First-principles data

compound	space group	system	measured	method	result
InGa2As3	Cm	-	-	LDA	volume 24 Å³/atom
NaLiNb2O6	R3	at 3 GPa	-	GGA-PBEsol	change in volume -2.572 %
defect chalcopyrite HgAl2Te4	-	-	a = 6.004, c = 12.11 Å (defect chalcopyrite, 298 K, structure assignment uncertain), density 5.81 g/cm³ (defect chalcopyrite, structure assignment uncertain)	GGA-PBEsol	lattice constant a 6.122 Å; lattice constant c 11.79 Å; density 5.749 g/cm³; mean distance to the nearest neighbour 2.661 Å; shortest distance from Te to its first shell of neighbours 2.633 Å; longest distance from Te to its first shell of neighbours 2.820 Å
Ga5AlP6	Pm	-	-	HSE06@PBE	theoretical band gap 2.2 eV